Simulation summary

Na2RuO3 [#12] by HSE06 → calculated direct band gap 2.21 eV